{"compound": "AlWO4", "space_group": "C2/m", "system": "ε_biax = +1% in the (100) plane", "method": "DFT-HSE06", "first-shell W bond distance (max.) [Å]": 2.033, "out-of-plane strain normal to (100) [%]": -0.969}
{"compound": "W3MoS8", "space_group": "Imm2", "system": "-0.5% uniaxial strain parallel to [100]", "method": "r²SCAN+D3(BJ)", "first-shell W bond distance (max.) [Å]": 2.407, "average transverse strain [%]": 0.090}
{"compound": "MoW3O12", "space_group": "Pmm2", "system": "at a pressure of 8 GPa", "method": "DFT-r2SCAN", "first-shell W bond distance (max.) [Å]": 1.882, "volumetric strain [%]": -4.307}
{"compound": "W2S3Se", "space_group": "Cm", "system": "ε_biax = -1.2% in the (100) plane", "method": "r²SCAN+D3(BJ)", "first-shell W bond distance (max.) [Å]": 2.521, "out-of-plane strain normal to (100) [%]": 0.633}
{"compound": "Ta3Ti2W3", "space_group": "Immm", "method": "DFT-r2SCAN", "first-shell W bond distance (max.) [Å]": 2.811}
{"compound": "WV2Si6", "space_group": "C222", "system": "-2% uniaxial strain parallel to [001]", "method": "DFT-r2SCAN", "first-shell W bond distance (max.) [Å]": 2.670, "average transverse strain [%]": 0.423}
{"compound": "VMo3WC5", "space_group": "Amm2", "method": "DFT-r2SCAN", "first-shell W bond distance (max.) [Å]": 2.187}
{"compound": "PtRu2W", "space_group": "Amm2", "system": "ε_biax = -3% in the (001) plane", "method": "DFT-r2SCAN", "first-shell W bond distance (max.) [Å]": 2.966, "out-of-plane strain normal to (001) [%]": 3.056}
{"compound": "beta-WB", "space_group": "Cmcm", "system": "+1.6% uniaxial strain along [010]", "method": "DFT-r2SCAN", "first-shell W bond distance (max.) [Å]": 2.531, "average transverse strain [%]": -0.534}
{"compound": "W3VO8", "space_group": "Immm", "system": "-3.6% uniaxial strain parallel to [001]", "method": "DFT-r2SCAN", "first-shell W bond distance (max.) [Å]": 2.065, "average transverse strain [%]": 0.900}
{"compound": "WBi2O6", "space_group": "C2/m", "system": "-1.5% uniaxial strain parallel to [010]", "method": "DFT-r2SCAN", "first-shell W bond distance (max.) [Å]": 2.202, "average transverse strain [%]": 0.583}
{"compound": "W2NbTa", "space_group": "Pmmm", "method": "DFT-r2SCAN", "first-shell W bond distance (max.) [Å]": 2.802}
{"compound": "MoW2Ta3", "space_group": "Cmmm", "system": "ε_biax = -1% in the (100) plane", "method": "DFT-r2SCAN", "first-shell W bond distance (max.) [Å]": 2.814, "out-of-plane strain normal to (100) [%]": 1.189}
{"compound": "Pt4Ru4Mo4W3Ta", "space_group": "Immm", "method": "DFT-r2SCAN", "first-shell W bond distance (max.) [Å]": 2.774}